Experimentally, AgGaS2 (I-42d) has a shear modulus of 19 GPa and a Young's modulus of 52 GPa. With r2SCAN meta-GGA, we obtain for AgGaS2 (P3m1) a modulus of rigidity (Hill average) of 20.67 GPa, a Hill Young's modulus EH of 57.21 GPa, an elastic stiffness constant C11 of 111.9 GPa, an elastic stiffness constant C12 of 65.86 GPa, an elastic stiffness constant C13 of 51.86 GPa and an elastic stiffness constant C33 of 184.1 GPa.
Calculations on the (110) face of MgNbZn2 intermetallic (P4/mmm) (d_slab = 6.2 Å) with HSE06 hybrid DFT (remark: doubtful: it includes the strain energy of another functional's geometry) yield a γ_surf of 1.43 J/m².
Calculations on Ti-site Sb (SbTi) in ordered Hf0.8Ti0.2S2 (P-3m1) (1/4 substitution) with PBEsol+DMFT yield a long-time d-shell moment in the paramagnet (maximum over sites) of 0.071 Bohr magnetons and a maximum short-time (τ = 0) d-shell moment of 1.393 Bohr magnetons.
Calculations on neutral antisite Co on the Hf sublattice (CoHf) in HfCo5 intermetallic (F-43m) (in the cobalt-rich limit, using a cell of 24 atoms) with MACE-MPA-0 (machine-learned potential) yield an E_form of 1.33 eV.
With r2SCAN meta-GGA, we obtain for Ba3SrMg2Si4O14 (Cm) an average volume per atom of 14.9 Å^3/atom.
Calculations on Ru substituting for Fe (next to 4 Fe and 8 Ni) in Fe5Ni4 (I4/mmm) (1 in 15) with r2SCAN meta-GGA yield an a-axis lattice constant of 7.522 Å, a unit-cell edge length c of 3.645 Å, an avg. dopant–NN distance (12 neighbors) of 2.537 Å and a per-atom volume change ΔV/V0 of 1.240 %.
Calculations on a (10-10)-oriented Ge2Ru3Sc3Si surface (P-62m) (d_slab = 12.0 Å) with HSE06 hybrid DFT yield a DOS within ~0.2 eV of EF of 0.259 states/eV per atom.
Calculations on the (110) face of MgTi2Mo intermetallic (P4/mmm) (d_slab = 4.5 Å) with r2SCAN meta-GGA yield a γ_surf of 1.79 J/m².
Calculations on Ca2Rh2Zn intermetallic (C2/c) with r2SCAN meta-GGA yield a smallest interatomic separation of 2.514 Å.
With PBEsol+D3(BJ), we obtain for a (010)-oriented ordered Sn0.5Si0.5O2 surface (Cmmm) (d_slab = 12.9 Å) an electron affinity χ of 5.66 eV.
Calculations on the (100) face of Pd6CuAl2 intermetallic (Fmmm) (d_slab = 4.0 Å) with DFT (PBEsol) (remark: doubtful) yield a DOS within ~0.2 eV of EF of 0.534 states/eV per atom.
Calculations on Si-site Pt (PtSi) in trichromium silicide (Cr3Si) (Pm-3n) (1/8 substitution) with r2SCAN meta-GGA yield an energy of substitution of 1.59 eV.
Calculations on a neutral Y vacancy (next to 1 Ge, 2 P and 3 Te) in Y8GeP3Te4 (R-3m) (32-atom cell, from the pure elements) with DFT-LDA (remark: doubtful: it includes the strain energy of another functional's geometry) yield an E_form of 3.90 eV.
Calculations on a (010)-oriented ordered Mg0.2Cd0.8Se0.4Te0.6 surface (Cm) (d_slab = 6.7 Å) with DFT (PBEsol) yield an electron affinity χ of 3.83 eV.
Calculations on the (100) face of W2RuPt intermetallic (I4/mmm) (d_slab = 5.8 Å) with r2SCAN meta-GGA yield a vacuum work function of 4.67 eV.
With DFT (PBEsol), we obtain for HfSc7As4 (I-42m) a formation enthalpy of -1.00 eV atom⁻¹.
Calculations on Bi2VSbO8 (I-4) with optB88-vdW (remark: doubtful: it includes the strain energy of another functional's geometry) yield a formation enthalpy of -1.85 eV atom⁻¹.
Calculations on a neutral Cu-on-Sb antisite (site 3 of 3) in Sr2AgCu3Sb4 (P-4m2) (40-atom cell) with HSE06 hybrid DFT yield a DOS within ~0.4 eV of EF of 0.230 states/eV per atom.
Calculations on Zn-site Ni (NiZn) in chalcopyrite zinc silicon arsenide (I-42d) (1/8 substitution) with r2SCAN meta-GGA yield an a-axis lattice constant of 5.594 Å, a unit-cell edge length c of 10.88 Å, an avg. dopant–NN distance (4 neighbors) of 2.335 Å and a per-atom volume change ΔV/V0 of -0.950 %.
Calculations on Pd-site Co (CoPd) in PdZn7 intermetallic (Fm-3m) (1/4 substitution) with r2SCAN meta-GGA (remark: doubtful) yield an energy of substitution of 1.31 eV.
Calculations on ordered Ba0.5Ca0.5NiSi (P4mm) with rev-vdW-DF2 yield a DOS within ~0.4 eV of EF of 0.708 states/eV per atom.
Calculations on a (110)-oriented slab of Ti2VSn intermetallic (~12 Å thick, indexed on the ordered crystal's axes) with HISS (remark: doubtful: a missing or small moment may come from starting with too little spin, or none) yield a DOS within ~0.2 eV of EF of 0.616 states/eV per atom.
With r2SCAN0, we obtain for Zn-site Al (AlZn) (site 1 of 3) in Mg3S4Se2Zn3 (Cm) (Al doping level: 11.1%) (remark: doubtful) a net μ_spin per cell of 1 Bohr magnetons.
Calculations on a (11-20)-oriented ordered In0.2Ga0.8P0.2Sb0.8 surface (R3m) (d_slab = 6.4 Å) with r2SCAN meta-GGA yield a computed direct band gap of 0.611 eV.
Calculations on a (110)-oriented NOTi4 surface (I41md) (d_slab = 12.3 Å) with r2SCAN meta-GGA (remark: doubtful: the cells may differ in a second way, such as a distortion that only some of them made, so their differences needn't come from the stated change) yield a vacuum work function of 3.47 eV.
With DFT (PBEsol), we obtain for Ag4SiTe6Ti (Cm) an excess enthalpy over a mechanical mixture of Cmc21 Ag2TiTe3 and Cmc21 Ag2SiTe3 of -1.953 meV/atom.
Calculations on a neutral vacancy on the P sublattice (VP) (next to 3 Al and 1 In) in ordered In0.5Al0.5P0.5Sb0.5 (R3m) (32-atom supercell, referenced to the pure elements) with DFT-LDA (remark: doubtful: it includes the strain energy of another functional's geometry) yield an E_form of 2.03 eV.
Calculations on ScAuIn intermetallic (P-6m2) with MACE-MPA-0 (machine-learned potential) yield a lowest Γ-point phonon frequency excluding acoustic modes (imaginary reported as negative) of 39.47 cm⁻¹.
Calculations on neutral antisite Ga on the In sublattice (GaIn) (site 4 of 4) in indium gallium aluminum arsenide In4GaAl2As7 (R3m) (42-atom supercell, referenced to the pure elements) with DFT (PBEsol) yield an E_form of -0.28 eV.
Calculations on a (110)-oriented Heusler Ni2SnTi surface (d_slab = 8.5 Å) with HSE06 hybrid DFT yield a vacuum work function of 4.40 eV.
With r2SCAN meta-GGA, we obtain for OSeZn2 (I-42d) a computed direct band gap of 1.151 eV.
Calculations on the (0001) face of gold indium antimonide Au3In3Sb (R-3) (d_slab = 11.2 Å) with HSEsol (remark: doubtful: it includes the strain energy of another functional's geometry) yield a γ_surf of 0.54 J/m².